DFT results

| Crystal | Symmetry | Case | Method | Energy of substitution [eV] |
|---|---|---|---|---|
| Mo3Te4 | R-3, rhombohedral | chlorine incorporated on the tellurium sublattice (3-fold site), 1/16 substitution | PBEsol | -1.0 |